Compound  Space group  Case  Method  Result
Ta3TiSi2  Fmm2, No. 42  (001)-plane biaxial strain: +1.5%, cell clamped out of plane  PET-OMat-S (machine-learned potential)  strain energy per atom 9.406 meV per atom; half-trace of the in-plane stress tensor (compression negative) 6.064 GPa
YLaRbKTe4  P2/m, No. 10  +0.8% equibiaxial strain in (001)  r2SCAN+SOC  strain energy per atom 0.858 meV per atom; half-trace of the in-plane stress tensor (compression negative) 0.441 GPa
B19 TiPd  Pmma  +2.25% shear strain between [001] and [100]  DFT (PBEsol)  density of states within about 0.2 eV of the Fermi energy 1.174 states/eV per atom; mean Fermi speed 2.964 10⁵ m/s; strain energy per atom 0.792 meV per atom; shear stress component 0.832 GPa
Sn5C2Si3  R3m, No. 160  -  hybrid DFT (HSE06)  density of states within about 0.2 eV of the Fermi energy 0.233 states/eV per atom
Sr2SCl2  P-3m1, No. 164  -  r2SCAN+D3(BJ)  formation energy -2.7 eV per atom
InGa3As2Sb2  R3m  +1.5% biaxial strain in the (11-20) plane  DFT (r2SCAN)  unit-cell parameter a 4.287 angstrom; c 42.52 angstrom; mass density 5.345 g/cm³; mean distance to the closest neighbouring atom 2.571 angstrom; shortest As nearest-neighbour distance 2.476 angstrom; distance from arsenic to the furthest atom in its first coordination sphere 2.594 angstrom
NbHfO4  I-4m2, No. 119  at 12 GPa  SCAN  atomic volume 13 Å^3/atom
Ba2SbZnN  P4/mmm  -  MS0  atomic volume 29 Å^3/atom